First-principles data

Compound & Symmetry & Case & Functional & Remark & Result \\
\hline
α-Al$_{2}$O$_{3}$ & - & complex of Al-site Si and Al-site C (Si$_{\mathrm{Al}}$–C$_{\mathrm{Al}}$), in its lowest form at each charge & DFT-HSE06 & not checked against measurements & defect relaxation volume for q = 0 -3.2 Å³; slope of the defect formation energy versus biaxial strain in the (001) plane (tensile positive) for charge state 0 170 meV/%; strain derivative of the defect formation energy under uniaxial tension along [100], charge state 0 60 meV/% \\
wurtzite GaN & P63mc & Sc on Ga's site next to a vacancy of N, in its lowest form at each charge & DFT-r2SCAN & not checked against measurements & trace of the relaxation volume tensor for q = +1, E$_{F}$ at the VBM 3.0 Å³; relaxation volume ΔV$_{rel}$ of the +1 charge state, Fermi energy at the conduction band edge 8.7 Å³; strain derivative of the defect formation energy, dE_f/dε, for biaxial tension in the (001) plane, q = +1, E$_{F}$ at the VBM -124 meV/%; lowest slope of formation energy vs. tensile strain among defect orientations, uniaxial stress along [100], charge +1, Fermi level at the valence band maximum -54 meV/%; maximum strain derivative of the defect formation energy over orientations, uniaxial tension along [100], charge state +1, Fermi level at the VBM -17 meV/% \\
ZnTe & F-43m & vacancy of Te, in its lowest form at each charge & DFT-r2SCAN & not checked against measurements & trace of the relaxation volume tensor for q = +2, E$_{F}$ at the VBM 30.5 Å³; relaxation volume ΔV$_{rel}$ of the +2 charge state, Fermi energy at the conduction band edge 62.8 Å³; strain derivative of the defect formation energy, dE_f/dε, for biaxial tension in the (001) plane, q = +2, E$_{F}$ at the VBM -87 meV/%; strain coefficient of the formation energy for uniaxial stress along [110], tension positive, charge state q = +2, E$_{F}$ = VBM -43 meV/% \\
β-Ga2O3 & C2/m & Ir on Ga's site, in its lowest form at each charge & DD-r²SCAN & not checked against measurements & trace of the relaxation volume tensor for q = +2, E$_{F}$ at the VBM 3.2 Å³; relaxation volume ΔV$_{rel}$ of the +2 charge state, Fermi energy at the conduction band edge 17.5 Å³ \\